Computed values

Formula  Symmetry  Functional  Result
ordered Sr0.375Ca0.625  Cmmm, No. 65  DFT-r2SCAN  density 2.01 g/cm³
CaCu5-type ThFe5  -  DFT-r2SCAN  resistivity times mean free path along worst axis 14.2 ×10⁻¹⁶ Ω m²; spin polarisation of current 10 %
CsMgPO4 (cesium magnesium phosphate)  P21/c, No. 14  DFT-r2SCAN  elastic constant (C44) 21.5 GPa; elastic constant (C55) 26.6 GPa; elastic constant (C66) 11.3 GPa; elastic constant (C15) 1.9 GPa; elastic constant (C25) 2.8 GPa; elastic constant (C35) 1.5 GPa
C12H16N2O4S2  P21, No. 4  r²SCAN+rVV10 shifted to the HSE06 gap  refractive index at long wavelengths 1.76; electronic permittivity 3.11; refractive index at 589 nm 1.81; birefringence at long wavelengths 0.233; birefringence at 589 nm 0.269; Abbe number 22
CePdTl  P-62m, No. 189  DFT-r2SCAN  density 10.4 g/cm³
C13H9IN2O2  P-1, No. 2  r²SCAN+rVV10  electron mass (along [1−10]) 6.0 m_e; electron mass (at 4° from [110]) 19 m_e
CaMg2Zn2In2  R-3m, No. 166  DFT-r2SCAN  absorption of a small sphere in water (400 to 700 nm) 13 μm²/μm³; absorption of a small sphere in water (700 to 1350 nm) 3.6 μm²/μm³
Tb12Os5C15  P-62m, No. 189  DFT-r2SCAN  hydrostatic bulk modulus 127 GPa
Ti5Ir4Pt  P4/mmm  DFT-r2SCAN  states at the Fermi level 0.82 per eV per atom
Ba4AsN  P2/m  r²SCAN+rVV10  electrons per atom (filled shells, Ba 5p) 6.0; band centre from the Fermi level (filled shells, Ba 5p) -14.13 eV; electrons per atom (filled shells, As 4s) 1.8; band centre from the Fermi level (filled shells, As 4s) -9.73 eV; electrons per atom (filled shells, As 4p) 4.8; band centre from the Fermi level (filled shells, As 4p) -1.91 eV
Bi4CdSe7  P-3m1, No. 164  r²SCAN+rVV10  electron density of states mass 0.21 m_e; effective density of conduction states at 300 K 2.4e+18 per cm³; distance to the next conduction band 0.04 eV; hole mass 0.53 m_e; hole density of states mass 0.48 m_e; effective density of valence states at 300 K 8.3e+18 per cm³
PtCuZn3  C2/c, No. 15  DFT-r2SCAN  states at Fermi level with spin-orbit coupling 0.29 per eV per atom; cohesive energy with spin-orbit coupling 3.01 eV/atom
Sc4CuGa  Cm  DFT-r2SCAN  plasma frequency 2.60 eV; rms Fermi velocity 3.26 ×10⁵ m/s; resistivity times mean free path 25.4 ×10⁻¹⁶ Ω m²; lowest plasma frequency 1.21 eV; highest plasma frequency 3.95 eV; resistivity times mean free path along best axis 11.9 ×10⁻¹⁶ Ω m²
TiSnO3  P21/m, No. 11  r²SCAN+rVV10  elastic constant (C44) 46.9 GPa; elastic constant (C55) 18.7 GPa; elastic constant (C66) 36.6 GPa; elastic constant (C15) -4.7 GPa; elastic constant (C25) -21.0 GPa; elastic constant (C35) 2.1 GPa
Hf3Zr3GaBi2  P-62m, No. 189  DFT-r2SCAN  unscreened plasma energy of free electrons 1.98 eV; least unscreened plasma energy over polarisations 1.37 eV; lowest plasmon 17.01 eV; sunlight absorbed by an opaque piece 47 %; daylight through a 10 nm film 27 %; width of hyperbolic range 0.00 eV
Nb6AuAl  Pm-3, No. 200  DFT-r2SCAN  shear modulus 63.1 GPa; Young's modulus 169 GPa; Poisson ratio 0.34; density 9.22 g/cm³; hydrostatic bulk modulus 177 GPa; universal anisotropy index 0.53